When the reaction Zr(OCH3)4* → Zr vacancy + Zr(OCH3)4(g) at a top Zr atom (originally bonded to 6 F) on a-ZrF4 (lateral cell area of 1.39 nm²) is calculated with rev-vdW-DF2//r²SCAN+rVV10 (remark: not checked against measurements; a state may be metastable; one site of one small amorphous model), the desorption energy of the etch product is 3.05 eV.